According to HSE06, Ga interstitial near the amorphous Al2O3/amorphous InGaZn4O7 interface (a-Al2O3, 0.2 Å from interface 1, bonding 4 O (charge +3) / 3 O + 2 Zn (charge +1)) (remark: one site in one model; shallow levels aren't counted; includes a wider rearrangement of the stack; the defect moves or rebonds away from this site; its depth differs with its charge) has an only stable charge state within the gap of amorphous InGaZn4O7 of 3 e.